compound; system; functional; remark; result
gaseous Al(NCO); name: (isocyanato)aluminium; CCSD(T)//ωB97X-D3(BJ); not checked against measurements; "VIE 9.35 eV; adiabatic ionization energy 9.14 eV"
Cl⁻ + ZrCl(NH2)⁺ ion-pair channel of gas-phase ZrCl2(NH2) under electron impact; -; ωB97M-V//ωB97X-D3(BJ); not checked against measurements; Eth (thermochemical, 0 K) 8.37 eV
the gas-phase reaction [Mg(iBu)2]2 → 2 Mg(iBu)2; -; a collision-limit estimate on PBE0-D3(BJ); not checked against measurements; "upper-limit estimate of log10(k∞ / s⁻¹) at T = 200 °C 7.3; upper-limit estimate of log10(k∞ / s⁻¹) at T = 300 °C 9.5; upper-limit estimate of log10(k∞ / s⁻¹) at T = 400 °C 11.0"
a free-standing (100) film of 6 cation layers cut from polar orthorhombic (Pca21) HfO2; polar axis c, with 1 NH3 taken up on each face per 25 Å² cell; r2SCAN+rVV10; "not checked against measurements; sensitive to the arrangement of H"; "mean bond distance of NH3 attached to 1 cation on the side with the lower vacuum level 2.35 Å; mean Bader charge on NH3 coordinated to 1 cation on the lower-vacuum-level side 0.06 e; average bond length of 2-fold coordinated O at the surface with the lower vacuum level 2.03 Å; average Bader charge of O bonded to 2 cations at the surface with the lower vacuum level -1.30 e; average bond length of 3-fold coordinated O at the surface with the lower vacuum level 2.08 Å; average Bader charge of O bonded to 3 cations at the surface with the lower vacuum level -1.32 e"